- aluminium orthophosphate(10-12) surface (P6_222), terminated by O over O, from the bulk band edges: DFT-r2SCAN electron affinity 3.10 eV
- Ge3 La4 S12(10-10) surface (R3c), terminated by S over Ge, from the bulk band edges: DFT-r2SCAN ionization energy 6.23 eV
- boron thiophosphate (I222), Si substitutional on B (Si_B), in the growth environment that most promotes this defect: r²SCAN+rVV10 with HSE06 band edges formation energy with Fermi level at valence band top (charge +1) -0.42 eV, formation energy with Fermi level at valence band top (charge 0) 1.67 eV, formation energy with Fermi level at valence band top (charge -1) 3.93 eV
- strontium dinitrate (Pa-3), O vacancy (V_O): DD-RSH-CAM transition level above valence band (+1/0) 3.38 eV, transition level below conduction band (+1/0) 5.88 eV, transition level above valence band (0/-1) 8.51 eV, transition level below conduction band (0/-1) 0.75 eV
- tetragonal diindium trisulfide, Mg substitutional on In (Mg_In), site multiplicity 8, Wyckoff letter e, coordinates 0 0.25 0.2: r²SCAN with HSE06 band edges unpaired electrons (charge +2) 1, unpaired electrons (charge +1) 0.00, unpaired electrons (charge 0) 1, unpaired electrons (charge -1) 0.00
- F5 K2 Ti1(001) surface (Pnma), terminated by K over 2 F, K and 2 F: r²SCAN+U surface energy 0.26 J/m2
- Ba1 F6 Se1(11-20) surface (R-3m), terminated by 2 F over BaSeF2, from the bulk band edges: DFT-HSE06 electron affinity 2.05 eV
- CaCu2O4 (I41/a), interstitial Cu: r²SCAN with HSE06 band edges zero phonon line (hole capture at charge +1) 1.32 eV, relaxation energy (hole capture at charge +1) 0.16 eV, mean phonon energy (hole capture at charge +1) 47 meV, lower bound on the Huang Rhys factor (hole capture at charge +1) 3.3, classical barrier to nonradiative capture (hole capture at charge +1) 2.14 eV, emission peak if radiative (hole capture at charge +1) 1.16 eV
- ordered Mg0.25Cd0.75Te(210) surface (P-43m), terminated by a half-occupied layer of Cd over a half-occupied layer of Te, Mg (out of MgCd) and 2 Te and, on the other side, terminated by Cd (out of MgCd) over a half-occupied layer of Te, a half-occupied layer of Cd and 2 Te: r²SCAN+rVV10 mean surface energy 0.45 J/m², mean tensile surface stress averaged over directions 0.2 N/m
- AgBiSCl2 (Cmcm), Sn on Bi's site, in the growth that favours it most: r²SCAN with HSE06 band edges formation energy with Fermi level in mid gap 0.18 eV
- cadmium(II) selenide (P6_3mc), H interstitial (H_i), in the growth environment that most promotes this defect: r²SCAN+rVV10 with HSE06 band edges (remark: further charges may be stable) formation energy with Fermi level at valence band top (charge +1) 0.63 eV, formation energy with Fermi level at valence band top (charge -1) 3.70 eV
- Ru4 Si12 Y3 (Cmce), neutral Y vacancy (V_Y), Wyckoff position 4a at (0, 0, 0), Y-rich limit: DFT-r2SCAN defect formation energy 3.09 eV